Computed values

## amorphous InGaZnO_x (In/Ga/Zn molar ratio 5/1/3), O atom (neighbours Zn at 1.99 Å (which has 4 O), Zn at 1.99 Å (4 O), Ga at 2.05 Å (5 O), In at 2.10 Å (5 O)), melt-quench model no. 3, without defects
HSE06 ΔSCF on r2SCAN geometries results
remark: not checked against measurements; a learned potential made the glass
O 1s core-level binding energy shift relative to the O average in the defect-free film: -0.07 eV

## polar orthorhombic (Pca21) ZrO2 with Mn on 6.25% of the cation sites and compensating vacancies on 3.12% of the O sites, σ = 0, Zr30Mn2O62 SQS (one configuration), homogeneous P reversal through Pbcm, O anions traversing the metal planes
GGA-PBEsol results
remark: not checked against measurements
polarization reversal barrier: 122.4 meV per formula unit
relative energy of the reversed state (initial state = 0, dopants not redistributed): 0.2 meV per formula unit
P_s along c (ΔP/2): 64.2 μC cm⁻²

## low-cristobalite SiO2 (101) facet terminated by single silanols at 4.9/nm², N atom (in C7H12HfNS; bonded to 2 C and Hf) of the adsorbed product of the step O-Hf(C5H5)(NMe2)2* + H2S → O-Hf(C5H5)(NMe2)(SH)* + HNMe2 (earlier: HfCp(NMe2)3 binds at O-H and loses NMe2 as HNMe2), surface coverage 0.61 nm⁻²
PBEsol ΔSCF on r2SCAN+rVV10 geometries results
remark: not checked against measurements; the product may have lower forms
binding-energy shift of the N 1s photoelectron line from that of N with 2 C and one Hf as bonded neighbours in the gaseous HfCp(NMe2)3 precursor: 0.41 eV

## gaseous Pd(acac)2, name: bis(acetylacetonato)palladium
ωB97M-V//ωB97X-D3(BJ) results
Pd-centred 4d character of the orbital holding the additional electron in the structurally relaxed anion: 63 %
O-centred 2p character of the orbital holding the additional electron in the structurally relaxed anion: 27 %
C-centred 2p character of the orbital holding the additional electron in the structurally relaxed anion: 4 %
root-mean-square orbital radius r_rms of the excess electron (relaxed anion): 1.7 angstrom

## reaction MoCp(CO)* → Mo(Cp)* + CO* on Mo(321)
optB88-vdW//rev-vdW-DF2 results
remark: the same calculation in rev-vdW-DF2 missed its lab check; the barrier may be far too high, as the path may not begin at the reactant's lowest pose
activation energy from the adsorbed reactant: 0.95 eV

## H/Si0.5Ge0.5(100)-(2×1) (two H per dimer, one on each atom), reaction Ge-H* + SiH2Cl2 → Ge-Cl* + SiH3Cl, surface cell area 1.22 nm²
HSE06-D3(BJ)//r2SCAN+rVV10 results
remark: not checked against measurements; one random arrangement of the alloy
ΔE_r for forming the adsorbed products from the non-interacting reactants: -0.24 eV
reaction energy between isolated reactants and isolated products: 0.12 eV
product desorption energy: 0.35 eV

## ZrCp(NMe2)3 adsorbed on chlorinated monoclinic HfO2(-111), with 2.3 terminal Cl and 6.9 bridging Cl per nm², coverage 0.76 per nm², intact
rev-vdW-DF2//r2SCAN+rVV10 results
remark: not checked against measurements
E_ads (negative for stable adsorption): -0.64 eV

## trifluoroacetylacetone (enol) adsorbed on Si(100)-(2×1), with one Cl on each dimer atom, non-dissociative adsorption, θ = 0.85 nm⁻²
r2SCAN+rVV10 results
adsorbate net charge from Bader analysis: -0.01 e
vacuum-level change caused by the adsorbate: -0.06 eV

## gas-phase DEA reaction CClBr2 + e⁻ → CClBr + Br⁻
ωB97M-V//ωB97X-D3(BJ) results
remark: not checked against measurements
thermochemical threshold at 0 K: -1.06 eV

## TS1 for Ge-O cleavage of GeCl3-OGeH3 (GeO2 cluster model) by aqueous F⁻, 3 further explicit waters, etchant at 1 mol/L, associative path; at this point: Ge-F forms
ωB97M-V/SMD//B3LYP-D4 results
Ge-O WBO (bond to leaving group): 0.85
charge of the central Ge in Knizia's intrinsic atomic orbital scheme: 1.25 e
leaving O atom charge (IAO): -0.91 e
forming-bond Ge–F Wiberg index: 0.04

## surface reaction CH3C(C)CHCC(ads) → CH3C(C)CHC(ads) + C(ads) on oxygen-covered Ru(0001) (11.8 O atoms/nm²), supercell area of 1.02 nm²
harmonic transition-state theory on r2SCAN+rVV10//rev-vdW-DF2 results
remark: the same calculation in rev-vdW-DF2 missed its lab check on clean surfaces' barriers
log10 of the rate constant of the forward reaction in s⁻¹ at 200 °C: -7.0
log10 of the rate constant of the forward reaction in s⁻¹ at 300 °C: -3.5
log10 of the rate constant of the forward reaction in s⁻¹ at 400 °C: -1.1
log10 k_b (s⁻¹ per site, unit coverages) at 300 °C: 4.7

## layered hexagonal Al0.75Sc0.25N doped with 8.33 cat% B, held flat, Al32Sc12B4N48 SQS supercell, one configuration, coherent with wurtzite (0001) at -1% biaxial strain
GGA-PBEsol results
remark: not checked against measurements
cell length a: 3.179 angstrom
c lattice parameter: 4.587 angstrom